Simulation summary

Pd2Pt3Cu4 [C2/m] by r2SCAN -> density of states at the Fermi energy including spin-orbit interaction 0.69 per eV per atom
Sr2Au4SnGe3 [P-4m2] by r2SCAN -> density of states at the Fermi energy including spin-orbit interaction 0.35 per eV per atom
Ba2NiPt6Si [R-3m] by r2SCAN -> density of states at the Fermi energy including spin-orbit interaction 0.38 per eV per atom
Fe8Ir [I4/mmm] by r2SCAN -> density of states at the Fermi energy including spin-orbit interaction 0.71 per eV per atom, cohesive energy Ec including the spin-orbit interaction 4.88 eV/atom
Pt4Cu3Ga [P4/mmm] by r2SCAN -> density of states at the Fermi energy including spin-orbit interaction 0.20 per eV per atom
LaTiTaGe2 [I-4m2] by r2SCAN -> density of states at the Fermi energy including spin-orbit interaction 0.64 per eV per atom
Pt3Ga2S2 [R-3m] by r2SCAN -> density of states at the Fermi energy including spin-orbit interaction 0.26 per eV per atom
Ba2Mg4SnGe3 [P-4m2] by r2SCAN -> density of states at the Fermi energy including spin-orbit interaction 0.19 per eV per atom